| Formula | Space group | System | Method | Remark | Result |
|---|---|---|---|---|---|
| IrAl | Pm3̄m | H trapped at a vacancy of Al, H neighboring 2 Ir, incl. Al vacancy formation, μ_H from H₂(g), μ_Al from pure Al | PBEsol on rescaled r2SCAN geometries | not checked against measurements; the real crystal is probably full of vacancies, unlike this ideal one | E_sol (no ZPE) 2.00 eV; solution energy including r2SCAN zero-point energy 2.04 eV |
| interstitial Zn atom in hydrogenated amorphous carbon (a-C:H) containing 36 at.% H | - | defect charge 0, energetically preferred site of each cell, arithmetic mean over cells | r2SCAN+rVV10 on r2SCAN geometries | not checked against measurements; the glass is a bond-switching model; the glass settled further in some cells | dissolution energy relative to bulk Zn 1.70 eV; solution energy relative to a free Zn atom 0.01 eV |